First-principles data

At the vdW-DF2 level, the (110) face of Pd3AuZn4 (P4/mmm) (10.2 Å thick film) (remark: doubtful: it includes the strain energy of another functional's geometry) shows a γ_surf of 0.85 J m-2.
At the DFT-HSE06 level, IrNiCu2Ag3 (Cm) shows a theoretical bandgap energy of 0.00 eV.
According to DFT-HSE06, Rb2KRhF6 (Fm-3m) has a theoretical lowest direct band-gap energy E_dir of 4.736 eV.
According to DFT-r2SCAN, the (11-20) face of Cs3K2AuAs2 (R-3m) (6.0 Å thick film) has a γ_surf of 0.23 J m-2.
According to optB86b-vdW, the (110) face of MgHfIr2 (P4/mmm) (11.4 Å thick film) (remark: doubtful: it includes the strain energy of another functional's geometry) has a γ_surf of 2.29 J m-2.
According to DFT-r2SCAN, substitutional Ir on the Rh site (IrRh) (next to 1 P) in ordered RhNiAs0.5P0.5 (P4mm) (site fraction 1/8) has a substitution energy of 0.89 eV.
According to DFT-r2SCAN, a neutral Al vacancy (VAl) in KAlC2O6 (R-3) (40-atom supercell) has an average outward relaxation of the first-neighbor shell around the defect of 0.236 Å and a maximum atomic displacement in the host lattice of 0.285 Å.
According to DFT-r2SCAN, the neutral O interstitial (O(i)) in NbPtB (Cmcm) (30-atom cell, chemical potentials of the pure elements) has a ΔEf of 0.79 eV.
At the DFT-r2SCAN level, the (110) face of V2Mo (I4/mmm) (6.4 Å thick film) shows a WF of 4.84 eV.
At the r2SCAN+rVV10 level, the (010) face of CrRh5 (Cmmm) (11.2 Å thick film) (remark: doubtful: it includes the strain energy of another functional's geometry) shows a γ_surf of 2.84 J m-2.
According to DFT-r2SCAN, Hf4Ni3Cu (Pm) has an electronic density of states near the Fermi level (within about 0.4 eV) of 0.631 states/eV per atom.
According to DFT-r2SCAN, substitutional Zn on the Ag site (ZnAg) in La4Au3Ag (Pm) (site fraction 1/4) has an electronic density of states near the Fermi level (within about 0.4 eV) of 0.859 states/eV per atom.